We ran RPBE//r²SCAN+rVV10 on the reaction SiMe3(NMe2) → C5H14NSi* + H* (by C-H scission; SiMe3(NMe2) = (dimethylamino)trimethylsilane) on bare Ru(0001) surface (1.01 nm² cell) (remark: r2SCAN+rVV10 missed its lab check on barriers) and found that its activation barrier relative to the adsorbed state is 0.61 eV and its ETS − E(separated reactants) is 1.33 eV. When a surface Si atom (bonded to 3 C, and to Hf of the adsorbate; 0.1 Å above the adsorbate-free surface's top heavy atom) beside the adsorbed product of the step Si-H* + HfCl4 → Si-HfCl3* + HCl on 4H-SiC(0001), with one H on each top Si atom (coverage 1.02 per nm²) is calculated with r²SCAN on r²SCAN+rVV10 geometries (remark: the product may have lower forms), the initial-state Bader charge of Si (no core hole) is 1.63 e and the q_Bader(Si) with the core hole (hole charge included) is 0.87 e. When a brookite cell of 8 TiO2 units with zirconium on 2 of its titanium sites (one quasi-random cell, stress-free) is calculated with HSE06 on r²SCAN+rVV10 geometries (remark: the same calculation in r2SCAN+rVV10 missed its lab check; these methods wrongly put other TiO2 phases below rutile; the brookite cell's phonons weren't tested), the relative energy (rutile = 0) is -53.8 meV per formula unit. We ran HISS on the interface of SiO2 on Si0.5Ge0.5(001) (strained to match Si) with a nearby Si dangling bond whose three back bonds go to Ge, O and Si (0.7 Å into the Si0.5Ge0.5 from interface 2, total charge +1, reaction: among the atoms of Si-H + H in a bond of the channel, a step that breaks Si-H and Si-H and forms Si-Si and H-H) (remark: one path at one site in one model; a more direct path may be much lower; the H2 is bound to the site; the same calculation in HSE06 missed its lab check) and found that its transition state energy (ETS) with respect to the isolated neutral DB, gaseous H2 and a hole at the Si0.5Ge0.5 valence band edge is 1.15 eV. When an In atom (neighbours O at 2.07, 2.07, 2.10, 2.12 and 2.48 Å; nearest metal In at 2.98 Å; 2.34 Å from the defect) at interstitial H (charge +1; as a hydroxyl; nearest metals In at 2.3 Å, Ga at 2.4 Å, In at 2.5 Å, Ga at 2.6 Å and Ga at 2.9 Å) in amorphous form of InGaZnO4 is calculated with LAK on r²SCAN geometries (remark: such values missed their lab check, which had only other elements; a learned potential made the glass), the ¹¹⁵In quadrupolar coupling constant C_Q is -238 MHz and the asymmetry parameter η of the electric field gradient tensor is 0.37. We ran r²SCAN+rVV10 on the band of the umbrella of SiH3 bonded to Si (one mode per cell) at the reacting site after the step SiH4(g) → SiH3* + H* (at two bonded surface atoms (bare Si and bare Si)) on otherwise H-covered Si(110) (1.3 nm² cell) (remark: not checked against measurements; this method's intensities are noisy on Si and Ge, and weak ones by twofold or more; the product may have lower forms) and found that its per-cell infrared absorption intensity for light polarized normal to the surface is 100 km/mol. When a surface O atom (bonded to 2 Hf, and to C of the adsorbate; 1.8 Å below the adsorbate-free surface's top heavy atom) beside reacted CH2 (turned into CH3 (with H from the slab, on O)) on amorphous HfO2 with 6.7 OH groups/nm² (coverage 0.84 per nm²) is calculated with PBEsol ΔSCF on r²SCAN+rVV10 geometries (remark: its lab check passed, but had no case like this; one small patch, and a learned potential made the glass; other products may be lower), the O 1s core-electron binding energy (CEBE) from the adsorbate-free substrate's vacuum level on a scale anchored to one measured line is 536.00 eV and the O 1s BE shift from the substrate signal is 1.49 eV. We ran PBEsol on the band of the Si-O stretch of OH bonded to Si (mixed with the motion of the slab's own bonds; one mode per cell) at the reacting site after the step Mo(CO)6 → Mo(CO)5* + CO on α-cristobalite SiO2(101) surface with 4.9 single silanol groups per nm² (1.6 nm² cell) (remark: not checked against measurements; the product may have lower forms) and found that its per-cell infrared absorption intensity for light polarized normal to the surface is 43 km/mol.